Formula & Symmetry & Case & Method & Remark & Result \\
\hline
Mg2ZnCl6 & P-31m & - & r2SCAN+rVV10 & - & exfoliation energy 11.8 meV Å⁻²; exfoliation energy E$_{exf}$ 44 meV/atom; ionisation energy of the monolayer 8.44 eV; electron affinity E$_{EA}$ of the free-standing monolayer 2.54 eV \\
orthorhombic SrSnO$_3$ & Imma, #74 & Li substitutional on Sr & HSE06 & The perfect crystal gains by a distortion that a defect or a carrier set off in another calculation, so it is probably unstable at 0 K, and these numbers are for the undistorted form & trap level E$_t$ − E$_v$ (0/-) 0.67 eV; trap depth E$_c$ − E$_t$ (0/-) 2.80 eV \\
cubic TiMnFeGe & F$\bar{4}$3m, #216 & (110)-oriented surface, outermost layer TiMnFeGe, subsurface TiMnFeGe & r2SCAN & - & out-of-plane displacement of outer manganese atoms (positive away from the slab centre) 0.14 Å; out-of-plane displacement of outer iron atoms (positive away from the slab centre) -0.15 Å; out-of-plane displacement of outer titanium atoms (positive away from the slab centre) -0.03 Å; out-of-plane displacement of outer germanium atoms (positive away from the slab centre) -0.04 Å \\
Ba2GaGeN & P21/m & Ge vacancy, in the growth that favours it most & r2SCAN+rVV10 with HSE06 band edges & further charges may be stable & formation energy in the +3 charge state with the Fermi level at the valence band maximum 0.97 eV; formation energy in the +2 charge state with the Fermi level at the valence band maximum 0.37 eV; formation energy in the +1 charge state with the Fermi level at the valence band maximum 0.71 eV; formation energy in the 0 charge state with the Fermi level at the valence band maximum 1.08 eV \\
BaMn3O6 & C2/m & (110) surface, ending in BaO over 2 O & r2SCAN & - & E$_{vac}$ − E$_F$ 3.65 eV \\
Lu$_{0.25}$Y$_{0.75}$VO$_3$ & Pnma, #62 & disordered solid solution & r2SCAN+U & - & mixing energy per atom (ΔE$_{mix}$) 1.8 meV/atom; regular solution parameter Ω 0.049 eV per shared site; net spin magnetic moment per atom 0.40 μ_B/atom; theoretical density 6.21 g/cm^3; (V − V$_{Vegard}$)/V$_{Vegard}$ 0.0 % \\
zinc-blende InAs & F-43m & Y on In's site, in the growth that favours it most & r2SCAN+rVV10 with HSE06 band edges & - & formation energy in the 0 charge state with the Fermi level at the valence band maximum 1.66 eV \\
ZrTe$_{0.481}$S$_{1.519}$ & P$\bar{3}$m1, #164 & disordered solid solution & r2SCAN+rVV10 & - & mixing energy per atom (ΔE$_{mix}$) 18.0 meV/atom; regular solution parameter Ω 0.148 eV per shared site; theoretical density 4.36 g/cm^3; (V − V$_{Vegard}$)/V$_{Vegard}$ 3.7 % \\
cubic perovskite BaZrO$_3$ & - & (210)-oriented surface, outermost layer BaO, subsurface ZrO$_2$, from the bulk band edges & r2SCAN & - & VBM depth below vacuum 4.54 eV \\
monoclinic Ba$_2$TiOF$_6$ & Cc, #9 & Ba vacancy, 4a (0, 0.12, 0) & r2SCAN with HSE06 band edges & further charges may be stable & trap level E$_t$ − E$_v$ (2+/+) 0.75 eV; trap depth E$_c$ − E$_t$ (2+/+) 5.11 eV; trap level E$_t$ − E$_v$ (-/2-) 2.42 eV; trap depth E$_c$ − E$_t$ (-/2-) 3.44 eV \\
InGaZnO4 & P2/m & N on O's site, an ordered alloy & HSE06 & N_O(+5) may not be converged; shallow levels aren't counted & max. stable charge state 5 e \\
zavaritskite (BiOF) & - & (101)-oriented surface, outermost layer F, subsurface O & r2SCAN & - & offset of occupied surface levels above the VB edge 0.19 eV; scalar surface stress ½ Tr f (positive if tensile) -0.6 N/m \\
tetragonal HgCdTe$_2$ & P$\bar{4}$m2, #115 & Fe substitutional on Cd, in the growth regime where the defect forms most readily & r2SCAN+rVV10 with HSE06 band edges & - & formation energy in the +1 charge state with the Fermi level at the valence band maximum 0.08 eV; formation energy in the 0 charge state with the Fermi level at the valence band maximum 0.39 eV; formation energy in the -1 charge state with the Fermi level at the valence band maximum 1.52 eV \\
MgGeP2 & I-42d & Co on Mg's site, in the growth that favours it most & r2SCAN with HSE06 band edges & - & E$_{form}$ (E$_F$ at midgap) 1.73 eV \\
orthorhombic SbN$_2$F$_5$ & Immm, #71 & (010)-oriented surface, outermost layer 2 F, subsurface N & r2SCAN+rVV10 & - & E$_{surf}$ 0.09 J/m^2 \\
monoclinic CuHg$_2$InSe$_4$ & Cm, #8 & (100)-oriented surface, outermost layer 1.5 Hg (out of 2 Hg), subsurface Se & r2SCAN+rVV10 & - & E$_{vac}$ − E$_F$ 4.48 eV \\
monoclinic RbLaW$_2$O$_8$ & C2/m, #12 & Eu substitutional on La & r2SCAN with HSE06 band edges & - & PL band width W(300 K) for hole capture by the -1 state 0.47 eV \\
monoclinic SnGeO$_3$ & P2$_1$/c, #14 & (100)-oriented surface, outermost layer O, subsurface Ge & r2SCAN+rVV10 & - & out-of-plane displacement of outer oxygen atoms (positive away from the slab centre) -0.01 Å \\
orthorhombic Ba$_3$Sb$_2$O & Pbam, #55 & neutral O vacancy, oxygen chemical potential at its upper limit & r2SCAN+rVV10 & - & E$_{form}$ 4.99 eV \\
hexagonal BaGaGe & P6$_3$/mmc, #194 & (0001)-oriented surface, outermost layer half a layer of Ba, subsurface Ge & r2SCAN & - & E$_{vac}$ − E$_F$ 1.98 eV \\
orthorhombic CuInZrSe$_3$ & Cmcm, #63 & Nb substitutional on Zr, in the growth regime where the defect forms most readily & r2SCAN with HSE06 band edges & - & formation energy in the +1 charge state with the Fermi level at the valence band maximum 0.45 eV; formation energy in the 0 charge state with the Fermi level at the valence band maximum 0.70 eV; formation energy in the -1 charge state with the Fermi level at the valence band maximum 1.39 eV \\
Hg$_{0.629}$Zn$_{0.371}$Te & F$\bar{4}$3m, #216 & disordered solid solution & r2SCAN+rVV10 & - & mixing energy per atom (ΔE$_{mix}$) 8.0 meV/atom; regular solution parameter Ω 0.068 eV per shared site; theoretical density 7.20 g/cm^3; (V − V$_{Vegard}$)/V$_{Vegard}$ -0.3 % \\
tetragonal SrZnAsF & P4/nmm, #129 & (101)-oriented surface, outermost layer Sr, subsurface ZnF & r2SCAN & - & scalar surface stress ½ Tr f (positive if tensile) 0.2 N/m \\
Cu2CdSnTe3S & Cm & (010) surface, ending in half a plane of Te over Cu, from the bulk band edges & HSE06 & - & VBM depth below vacuum 5.48 eV \\